DFT results

crystal  symmetry  system  functional  result
CdK2SiTe4  I-42m, No. 121  -  r2SCAN  minimum optical phonon frequency ω_min at the Γ point (imaginary modes negative) 45.34 cm⁻¹; ε_∞ (isotropic average) 6.024; orientationally averaged refractive index in the long-wavelength limit 2.454
Al2B3N5  R3m  -2.25% biaxial strain in the (0001) plane  r2SCAN  minimum optical phonon frequency ω_min at the Γ point (imaginary modes negative) 141.8 cm⁻¹; mean phonon thermal conductivity κ_ph at a temperature of 300 K 125.2 W/(m K); κ_L perpendicular to c at room temperature 159.5 W/(m K); mean κ_lat of the monoisotopic crystal at room temperature 133.1 W/(m K)